Calculations on NbNi12Ge3 (P4/mmm, #123) with r²SCAN yield an enthalpy of formation of -0.2 eV atom⁻¹. With r²SCAN, we obtain for LaCu3Al5 (Cmcm, #63) an enthalpy of formation of -0.4 eV atom⁻¹. Calculations on YPdAuZn (R3m, #160) with r²SCAN yield an enthalpy of formation of -0.7 eV atom⁻¹. With r²SCAN+U, we obtain for K2FePt2O6 (C2/m, #12) an enthalpy of formation of -1.3 eV atom⁻¹. With r²SCAN, we obtain for Y6ZnSe2S3 (C2/m) an enthalpy of formation of -1.9 eV atom⁻¹. With r²SCAN, we obtain for Ba2Hg3Sn (Cm, #8) an enthalpy of formation of -0.6 eV atom⁻¹. Calculations on Rh4Zn3Ga (P4/mmm, #123) with r²SCAN yield an enthalpy of formation of -0.6 eV atom⁻¹. Calculations on PdTe2O5 (C2/c, #15) with r²SCAN+rVV10 yield an enthalpy of formation of -0.9 eV atom⁻¹. Calculations on C4H10CuIN2 (C2/m) with r²SCAN+rVV10 yield an enthalpy of formation of -0.2 eV atom⁻¹. Calculations on BaEuCu2Sb2 (P-3m1, #164) with r²SCAN+rVV10 yield an enthalpy of formation of -0.8 eV atom⁻¹. Calculations on Pb3Mn5V2O16 (P-3m1, #164) with r²SCAN+U yield an enthalpy of formation of -2.0 eV atom⁻¹. With r²SCAN, we obtain for Ni2Cu3Zn3 (P-62m) an enthalpy of formation of -0.1 eV atom⁻¹.